First-principles data

(11-20)-oriented WC-type ZrTe surface, 11.4-Å-thick slab; PBE; surface energy: 1.05 J/m^2
WMo$_{2}$CrN$_{4}$ in P-3m1; LDA; N(E) within ~0.4 eV of E$_{F}$: 0.480 states/eV per atom
SrCu$_{2}$Sb$_{2}$ in P4/nmm; r2SCAN+SOC; N(E) within ~0.2 eV of E$_{F}$: 0.311 states/eV per atom
YSbO$_{4}$ in P2/c; PBE; mean bond length at the Sb site for 6-fold coordination: 2.029 Å